{"formula": "amorphous Al2O3 with 7.2 OH per nm²", "case": "reaction O-H* + HfCpCl3 → O-Hf(C5H5)Cl2* + HCl (HfCpCl3 = trichloro(cyclopentadienyl)hafnium), 1.11 nm² cell", "xc": "r2SCAN+rVV10", "remark": "one patch of a glass that a learned potential made; other bonds change too; the slab has a lower form", "length of the new Hf-O bond in the product [Å]": 1.86}
{"formula": "HI on β-Mo2N(001) with both Mo and N atoms in the terminating layer", "xc": "detailed balance with unit sticking on RPBE//rev-vdW-DF2", "remark": "the same calculation in rev-vdW-DF2 missed its lab check on binding energies", "log10 k_des(200 °C) in s⁻¹": 13.4, "log10 k_des(300 °C) in s⁻¹": 13.6, "log10 k_des(400 °C) in s⁻¹": 13.8}
{"formula": "isolated system of one neutral argon atom and one neutral tellurium atom", "case": "lowest electronic state found, positive if the Te end is positive", "xc": "scalar-relativistic r2SCAN", "dipole moment with the atoms 0.6 Å apart [D]": -2.51, "dipole moment with the atoms 0.7 Å apart [D]": -0.59, "dipole moment with the atoms 0.8 Å apart [D]": 0.23, "dipole moment with the atoms 0.9 Å apart [D]": -1.55, "dipole moment with the atoms 1 Å apart [D]": -3.75, "dipole moment with the atoms 1.1 Å apart [D]": -4.25}
{"formula": "3-atom rhodium cluster on oxygen-covered Ru(0001) (1/4 monolayer, hcp hollows, 2×2)", "case": "lowest form found, unreacted with the surface", "xc": "PBEsol", "remark": "the same calculation in r2SCAN+rVV10 missed its lab check; rests on an intact structure that is metastable against reacting with the surface", "average adatom–adatom binding energy per atom of the cluster, isolated-adatom reference (positive = attractive) [eV]": 0.53, "energy to remove one atom from the cluster as an isolated adatom [eV]": 0.92, "excess energy per atom relative to the bulk metal [eV]": 1.27, "binding energy per atom relative to free atoms (positive = bound) [eV]": 5.40}
{"formula": "gas-phase dissociative electron attachment e⁻ + dmp → (CH3)2NCH2CH2 + CH2⁻", "case": "parent molecule: 3-dimethylaminopropyl radical", "xc": "ωB97M-V//ωB97X-D3(BJ)", "remark": "not checked against measurements", "thermodynamic energy threshold E_thr at 0 K [eV]": 3.57}
{"formula": "Ti2N", "sg": "P42/mnm", "case": "Mn on Ti's site", "xc": "RPBE on r2SCAN geometries", "μ(Mn) [μB]": 2.40}
{"formula": "vacuum-separated Hf0.5Zr0.5O2 (101) slab containing 8 cation planes and constructed from the non-centrosymmetric orthorhombic structure (space group Pca2_1)", "case": "polar axis c, Hf and Zr in alternate planes, 1×2 cell, with 1 × (OH⁻ added on the positive face and H⁺ added on the negative face) per 74 Å² cell", "xc": "r2SCAN+rVV10", "remark": "not checked against measurements", "ΔE_bulk of the parent phase relative to the m-phase (P21/c) [meV per cation]": 38.7}
{"formula": "Cu adatom on Ag(111)", "xc": "RPBE", "remark": "the same calculation in r2SCAN+rVV10 missed its lab check on barriers", "lowest hopping diffusion barrier [eV]": 0.072}
{"formula": "gas-phase reaction GeCl3(NEtMe) → GeHCl3 + MeN=CHMe", "xc": "ωB97M-V//PBE0-D3(BJ) in PySCF", "remark": "not checked against measurements", "heat of reaction at 298 K (ΔH, negative if exothermic) [kJ/mol]": 101.8}
{"formula": "Ce-doped polar orthorhombic Hf0.5Zr0.5O2 (Pca2₁) with Ce on 12.5% of cation sites", "case": "(001) film at +2% biaxial strain, one quasi-random Hf14Zr14Ce4O64 cell, single domain, axis 1 the long one and 3 along the polarization as counted from fluorite", "xc": "r2SCAN+rVV10", "e33 (clamped-ion) [C/m²]": 0.59, "internal-relaxation part of the piezoelectric stress coefficient e33 [C/m²]": -2.93, "unrelaxed-ion elastic constant C33 [GPa]": 403}
{"formula": "C3H4N2 dissolved in water", "case": "singlet, protonated at ring N; ligand, in any protonation state: imidazole", "xc": "ωB97M-V/SMD//B3LYP-D4 with no outer waters", "HOMO energy [eV]": -8.855, "LUMO energy level (E_LUMO, potentially a diffuse state) [eV]": 1.302, "gas-to-solution transfer energy (continuum solvent model) [kJ/mol]": -39.2, "dipole moment μ [D]": 5.42}
{"formula": "capacitor stack at 0 V (film: wurtzite Al0.67Sc0.33N (0001), both electrodes: Zr-terminated ZrB2 (0001))", "case": "8 cation planes thick, ordered alloy with zigzag chains of the rarer cation, AlB2-type ZrB2 strained to fit the film, abrupt single-domain model, planes counted from the interface that the polarization points away from", "xc": "r2SCAN+rVV10", "remark": "not checked against measurements", "layer-projected DOS at the Fermi energy, cation layer 1 [per eV per cation]": 0.12, "layer-projected DOS at the Fermi energy, cation layer 2 [per eV per cation]": 0.045, "layer-projected DOS at the Fermi energy, cation layer 3 [per eV per cation]": 0.019, "layer-projected DOS at the Fermi energy, cation layer 4 [per eV per cation]": 0.0038, "layer-projected DOS at the Fermi energy, cation layer 5 [per eV per cation]": 0.0011, "layer-projected DOS at the Fermi energy, cation layer 6 [per eV per cation]": 0.0027}
{"formula": "gas-phase dissociation BHEt2 → BHEt + C2H5", "xc": "CCSD(T)//ωB97X-D3(BJ)", "remark": "not checked against measurements", "D_0 [eV]": 4.28}
{"formula": "YMoC2", "sg": "Pnma", "case": "r2SCAN structure, axes b < a < c", "xc": "r2SCAN with spin–orbit coupling + Boltzmann transport with a constant relaxation time", "remark": "the same calculation in r2SCAN missed its lab check on Hall coefficients for a constant mean free path; the mean Hall coefficient's sign depends on the scattering that is assumed", "ordinary RH at 295 K (H ∥ a, low-field limit, negative if electron-like) [×10⁻¹⁰ m³/C]": 4.11, "ordinary low-field Hall coefficient RH for B ∥ b at 295 K (negative for electrons) [×10⁻¹⁰ m³/C]": -2.66, "initial slope dρ_H/dB of the ordinary Hall resistivity at 295 K for B ∥ c (negative if electron-like) [×10⁻¹⁰ m³/C]": 7.11, "direction-averaged ordinary low-field Hall coefficient RH at 295 K (negative for electrons) [×10⁻¹⁰ m³/C]": 2.85}
{"formula": "sphalerite-type AlN with Zn and Zr occupying 8.33% and 8.33% of the cation sublattice, respectively", "case": "stress-free, one quasi-random Al40Zn4Zr4N48 cell", "xc": "HSE06 on r2SCAN+rVV10 geometries", "remark": "this method missed its lab check", "theoretical energy gap (counting any defect levels) [eV]": 3.04}
{"formula": "underdense amorphous InGaZnO4 of density 5.53 g/cm³", "case": "O atom (bonded to 3 Ga; 2.75 Å from the defect) at an O vacancy (charge +2; the missing O was bonded to 2 Ga and 2 Zn; nearest metals Zn at 2.1 Å, Ga at 2.3 Å, Ga at 2.4 Å, Zn at 2.4 Å and Ga at 2.9 Å)", "xc": "HSE06 on r2SCAN geometries", "remark": "such values missed their lab check; a learned potential made the glass", "¹⁷O quadrupole coupling constant (C_Q) [MHz]": 5.97}